DFT results

Ba2CdO3 (Pnma) was studied in LAK, where its hole eff. mass (directional harmonic avg.) equals 2.166 m_e. Within PET-OMat-S (machine-learned potential), Co3InMn2 (Cmmm) is found to have a formation energy from the elements of 0.1 eV/atom. Al3InN2P2 (Cmm2) was studied in PET-OMAD-S (machine-learned potential) (remark: without LO-TO splitting), where its highest Γ-point phonon frequency equals 545 cm⁻¹. Within hybrid DFT (HSE06), Ba2OTe (P4/nmm) (remark: doubtful: two programs disagree under PBEsol) is found to have an avg. NN distance rNN of 2.786 Å and a min. Ba–1NN distance of 2.436 Å. thortveitite-type As2Mn2O7 (spin-restricted) was studied in LDA+U (remark: doubtful: it includes the strain energy of another functional's geometry), where its E − EFM (FM-initialized reference) equals 3209 meV per Mn atom. Ge2Mg2PSb3 (C2) was studied in DFT (r2SCAN), where its ρ equals 4.260 g/cc, its avg. NN distance rNN equals 2.516 Å, its unit cell dimension a equals 13.15 Å, its cell parameter along the b axis equals 6.320 Å, its lattice parameter c equals 6.200 Å and its lattice angle β of the conventional cell equals 116.7 °. C12H8Br2CuN4 (P-1) was studied in r²SCAN+D3(BJ), where its unit cell dimension a equals 7.019 Å, its cell parameter along the b axis equals 7.078 Å, its lattice parameter c equals 7.932 Å, its ρ equals 2.261 g/cc and its avg. NN distance rNN equals 1.269 Å. Measurements on Ni3P (I-4) find a = 8.951, c = 4.386 Å (schreibersite-type tetragonal, single crystal, 298 K, single-crystal X-ray diffraction) and a density of 7.833 g/cm³ (x-ray). Within DFT (r2SCAN), tetragonal Ni3P is found to have a unit cell dimension a of 8.868 Å, a lattice parameter c of 4.325 Å, a ρ of 8.085 g/cc, an avg. NN distance rNN of 2.210 Å, a min. Ni–1NN distance of 2.191 Å and a longest Ni–X distance (X = first-shell neighbor) of 2.934 Å. When GeMn3 (I4/mmm) is measured, the ordered moment is 1.9 μB (D0_22, for Mn, 298 K, composition Mn3.4Ge, site II). GeMn3 (I4/mmm) was studied in optB88-vdW, where its N(E) within ~0.2 eV of EF equals 0.629 states/eV per atom, its mean Fermi velocity ⟨vF⟩ equals 2.726 10⁵ m/s, its spin polarization near the Fermi level equals -55.27 % and its maximum atom-resolved spin moment equals 2.684 μB. Within optB86b-vdW, AsBe2P3Si2 (P1) (P1 ordered phase, 58% dissimilar pairs) is found to have a CBM effective mass of 0.30 m_e. Within PET-MAD-S 1.6 (machine-learned potential), Al5Ga3N7Sb (P3m1) is found to have a lowest zone-center optical phonon frequency (negative if imaginary) of 32.60 cm⁻¹. Within SevenNet-l3i5 (machine-learned potential), AlGa3In2Li2 (Immm) is found to have a lowest zone-center optical phonon frequency (negative if imaginary) of -31.81 cm⁻¹. Within DFT (PBEsol), Li2S6SiY2 (Cc) is found to have a K0 of 42 GPa. Within hybrid DFT (HSE06), GaIrMnRu (R3m) is found to have a magnetic moment per atom of 0.0 Bohr magnetons per atom. Ca2HfMoO6 (Fm-3m) was studied in PBEsol+SOC, where its N(E) within ~0.2 eV of EF equals 0.412 states/eV per atom. Within hybrid DFT (HSE06), BeZnSnGeP4 (Ama2) is found to have a computed bandgap energy of 0.7 eV. MnFe7 (I4/mmm) was studied in OFR2, where its magnetic moment per atom equals 2.0 Bohr magnetons per atom. NbMo2O8 (P-3m1) (on the lattice of CrMo2O8) was studied in r²SCAN+rVV10, where its N(E) within ~0.4 eV of EF equals 0.266 states/eV per atom. Pt2ZnGe2 (P-3m1) (at 2 GPa) was studied in r²SCAN+D3(BJ), where its N(E) within ~0.2 eV of EF equals 0.380 states/eV per atom. AuBr6Cu (P3) was studied in DFT (PBEsol), where its N(E) within ~0.4 eV of EF equals 0.780 states/eV per atom and its relative energy E_rel (reference: R-3 ordering) equals 8.507 meV/atom. AsPTa2 (Imm2) (Imm2 ordered phase, 33% dissimilar pairs) was studied in DFT (r2SCAN), where its formation energy from the elements equals -0.8 eV/atom. Within PET-OMat-S (machine-learned potential), Ge2Mn2NbZr (P4mm) is found to have a polycrystalline shear modulus in the Voigt-Reuss-Hill approximation of 82.40 GPa, a Young's modulus E in the Hill approximation of 207.8 GPa, an elastic stiffness constant C11 of 211.0 GPa, an elastic stiffness constant C12 of 131.9 GPa, an elastic stiffness constant C13 of 86.42 GPa and an elastic stiffness constant C33 of 273.3 GPa. Au3Ga4PdY2 (P-4m2) was studied in DFT-LDA (remark: doubtful: it includes the strain energy of another functional's geometry), where its formation energy from the elements equals -0.7 eV/atom. AgAuSSe2Si (P2_1) was studied in SOGGA11-X (remark: doubtful: the cells may differ in a second way, such as a distortion that only some of them made, so their differences needn't come from the stated change), where its computed bandgap energy equals 4.3 eV.